DFT results

SevenNet-0 (machine-learned potential) predicts that a neutral In-on-Ni antisite in Ni4CuIn in F-43m (24-atom cell, from the pure elements) (remark: not the ground state) has a formation energy E$_{f}$ of 0.60 eV.

DFT-HSE06 predicts that the (110) surface of Ta3Mo2 in I4/mmm (4.5 Å film) has an electron work function of 4.65 eV.

DFT-r2SCAN predicts that S substituting for Te (next to 1 Ge and 2 Sb) in a sheet of GeSbTe3 (16.7% S) has an electronic density of states near the Fermi level (within about 0.4 eV) of 0.435 states/eV per atom.

rVV10 gives a sheet of Mn2GeI6 in P-31m (1 layer) (remark: not the ground state) a conduction band minimum below the vacuum level of 4.20 eV.